Simulation summary

We ran LAK on r2SCAN geometries on a Ga atom (bonded to 4 O at 1.83 to 1.91 Å) in low-density amorphous InGaZnO4 (5.53 g/cm³) (pristine, quenched model 5) (remark: such values missed their lab check; a learned potential made the glass) and found that its quadrupole coupling C_Q of ⁷¹Ga is 21.6 MHz.
We ran r2SCAN with semicore states on a Ga atom (bonded to 5 O at 1.88 to 2.03 Å) in amorphous-phase Ga2O3 (pristine, quenched model 1) (remark: such values missed their lab check; a learned potential made the glass) and found that its quadrupole coupling C_Q of ⁷¹Ga is 10.1 MHz.
When a Ga atom (bonded to 5 O and 1 H; to 4 O without the defect; 1.70 Å from the defect) at an O vacancy holding one H (charge -1; as H on metal; the missing O was bonded to 3 Ga; nearest metals Ga at 1.3 Å, Ga at 2.0 Å, Ga at 2.4 Å, Ga at 3.0 Å and Ga at 3.5 Å) in amorphous Ga-Zn oxide (Ga:Zn = 5:1) is calculated with HSE06 on r2SCAN geometries (remark: such values missed their lab check; a learned potential made the glass; metals trap two of the electrons, and in HSE06 such forms are almost never as stable as charge +1), the quadrupole coupling C_Q of ⁷¹Ga is -23.4 MHz.
We ran HSE06 on r2SCAN geometries on a Ga atom (bonded to 4 O; 3.78 Å from the defect) at interstitial H (charge +1; as a hydroxyl; nearest metals Ga at 2.3 Å, Zn at 2.4 Å, Ga at 2.5 Å, Zn at 2.7 Å and Ga at 2.9 Å) in a-InGaZnO (In:Ga:Zn = 1:2:1) (remark: such values missed their lab check; a learned potential made the glass) and found that its quadrupole coupling C_Q of ⁷¹Ga is 18.3 MHz.